- clean Mo(110) surface after addition of 7.2 Cl/nm², recoil ejection of MoCl from the surface, recoil of 10.42 eV along the outward normal given to the entire MoCl group with the ligands it shares with neighbours, 10 Mo–Mo, 1 Mo–Cl and 2 Cl–Mo surface bonds, Mo 1.90 Å beneath the top atom, cell area 0.84 nm², 0 K, one trajectory: r2SCAN molecular dynamics magnetic moment within the MoCl's atomic spheres (at 148.44 fs) 3.96 μB, magnetic moment within the MoCl's atomic spheres (at 197.56 fs) 3.93 μB, magnetic moment within the MoCl's atomic spheres (at 255.61 fs) 4.05 μB